DFT results

* NbTaN2 (space group P-6m2), P_N, site fraction 1/18: PBEsol density of states within about 0.4 eV of the Fermi level 0.218 states/eV per atom
* ZrSnS2Se2 (space group P2/m), P substituting for Se, 25% P: PBE (remark: doubtful) density of states within about 0.4 eV of the Fermi level 0.349 states/eV per atom
* Ni2PtCoSi4 (space group Pm), Ga_Si (site 2 of 4), 6.25% Ga substitution: r²SCAN density of states within about 0.4 eV of the Fermi level 0.276 states/eV per atom
* C2Si3 (space group Cm), B_Si (site 2 of 6), 16.7% B substitution: PBEsol+D3(BJ) (remark: doubtful) density of states within about 0.4 eV of the Fermi level 0.143 states/eV per atom